According to LDA, Pb<sub>2</sub>ZnO<sub>2</sub>Br<sub>2</sub> in C2/m has a calculated energy gap of 2.1 eV.
At the HSE06+D3(BJ) level, CaOBr in C2/m shows a calculated energy gap of 4.9 eV.
According to PBEsol, ordered Cd<sub>0.4</sub>Hg<sub>0.6</sub>S<sub>0.6</sub>Se<sub>0.4</sub> in Imm2 (-2.4% biaxial strain in the (001) plane) has a calculated energy gap of 0.0 eV.
According to ωB97X, CaMgS<sub>2</sub> in R-3m has a calculated energy gap of 8.6 eV.